Simulation summary

tetragonal ordered In₀.₅Ga₀.₅Te [I4/mcm] (+1.6% [001] uniaxial strain) was studied in PET-OMAD-S (machine-learned potential) (remark: without LO-TO splitting), where its maximum zone-center phonon frequency (no LO-TO splitting) equals 209 cm^-1.
Within DFT (PBEsol), orthorhombic Zn₄CdSSe₄ [Imm2] is found to have a directionally averaged hole effective mass (harmonic mean) of 0.262 m_0.
Within SevenNet-l3i5 (machine-learned potential), AuCuSnBi [P3m1] (+2% biaxial strain in the (11-20) plane, other dimensions held) is found to have a lowest Γ-point phonon frequency excluding acoustic modes (imaginary reported as negative) of 38.89 cm^-1.
orthorhombic Zr₂HfBa₃O₉ [Cmmm] ((001) plane strained biaxially by -1.5%) was studied in DFT (PBEsol), where its CBM effective mass equals 0.46 m_0.
Within PBE+U, Ca2YV3O8 [P-1] is found to have a lattice parameter a of 3.859 Å, a unit-cell parameter b of 3.947 Å and a c lattice constant of 11.85 Å.
Within DFT (PBE), hexagonal Pd₂Ge [P6₃/mmc] (pressurized to 15 GPa) is found to have a density of states within about 0.2 eV of the Fermi energy of 0.444 states/eV per atom.
Lu3InN4 [I4/mmm] was studied in PET-OMAD-S (machine-learned potential), where its lowest Γ-point phonon frequency excluding acoustic modes (imaginary reported as negative) equals 111.6 cm^-1.
Within WC, tetragonal TiPbO₃ is found to have a calculated smallest direct gap of 2.224 eV.
LaAu2 [P6/mmm] was studied in DFT (PBEsol), where its cell volume per atom equals 23.3 Å3/atom.
KLiH2O2 [Pm] (-3% biaxial strain in the (100) plane) was studied in HSE06@PBE, where its calculated smallest direct gap equals 4.790 eV.
Within GFN1-xTB (tight binding), gamma-CuI [F-43m] is found to have an energy relative to wurtzite of -5.92 meV/atom.
tetragonal AuLi₂ [I4/mcm] was studied in DFT-LDA, where its cell volume per atom equals 16.7 Å3/atom.